Computed values

GGA-PBE predicts that Co substituting for Al in ScAlO3 in R3c (12.5% Co) has an a of 5.112 Å, a unit cell dimension c of 13.32 Å, an average distance from the dopant site to its 6 nearest neighbors of 1.956 Å and a relative change in mean atomic volume of 0.000 %.
r²SCAN gives monoclinic ordered Si0.75Ge0.25 in C2 a ΔH_mix from the P43212 end members Ge and Si of 18.53 meV atom⁻¹.
GGA-PBE gives the (001) surface of tetragonal Au in I4/mmm (7.2 Å slab) (remark: doubtful) a density of electronic states g(E) within roughly 0.2 eV on either side of the Fermi level of 0.314 states/eV per atom.
GGA-PBEsol predicts that the (100) surface of orthorhombic NaSn2 in Fmmm (11.6 Å slab) has a work function of 3.37 eV.
r²SCAN predicts that orthorhombic ThNi2B2C in Fmmm has a computed energy gap of 0.00 eV. In the lab, ThNi2B2C (phase not stated) shows a band gap of 0 eV (a metal, no gap).
GGA-PBEsol predicts that monoclinic B6N3As2P in Cm has a computed energy gap of 0.00 eV.
MACE-MPA-0 (machine-learned potential) predicts that the (110) surface of orthorhombic PdNiSi2 in Pmm2 (9.1 Å slab) has a surface formation energy of 0.89 J/m².
LDA predicts that a (0001) thin film of In2O3 (thickness ≈ 10 Å) has an electron affinity (EA) of 5.64 eV.
LDA predicts that P substituting for O (next to 4 Mg and 2 Zn) in tetragonal Mg6CrZnO8 in P4/mmm (1/16 substitution) (remark: doubtful: it includes the strain energy of another functional's geometry) has a ΔE_sub of 6.72 eV.
rVV10 gives Sc4SeTe5 in Cm an a of 14.92 Å, a b-axis lattice constant of 3.902 Å, a unit cell dimension c of 10.19 Å, a D_calc of 5.067 g cm⁻³, a mean nearest-neighbor separation of 2.824 Å and a β (conventional cell) of 97.85 °.
r²SCAN gives the (001) surface of tetragonal TiPt8 in I4/mmm (5.9 Å slab) (remark: doubtful) a density of electronic states g(E) within roughly 0.2 eV on either side of the Fermi level of 0.874 states/eV per atom.
PW91 gives cubic ZnMn2Se4 in Fd-3m a density of electronic states g(E) within roughly 0.4 eV on either side of the Fermi level of 0.558 states/eV per atom, a spin polarisation of the electronic states near the Fermi level of 19.24 % and a maximum site-projected spin moment of 3.466 μ_B.